When Cd2Mg2S3Se (space group Pmm2) is calculated with r2SCAN meta-GGA, the average distance d_avg from Se to the 6 nearest atoms is 2.728 Å. When Sr6SeSTe4 (space group C2/m) is calculated with r2SCAN meta-GGA, the average distance d_avg from Se to the 6 nearest atoms is 3.180 Å and the average distance d_avg from S to the 6 nearest atoms is 3.131 Å. When Cd2Mg2SSe3 (space group Pmm2) is calculated with r2SCAN meta-GGA, the average distance d_avg from Se to the 6 nearest atoms is 2.781 Å. When Ag3SeTe5Tl3 (space group Cm) is calculated with r2SCAN meta-GGA, the average distance d_avg from Se to the 6 nearest atoms is 2.923 Å and the average distance d_avg from Te to the 6 nearest atoms is 3.048 Å. We ran r2SCAN meta-GGA on Ca4Se5Sr2Te (space group C2) and found that its average distance d_avg from Se to the 6 nearest atoms is 3.048 Å.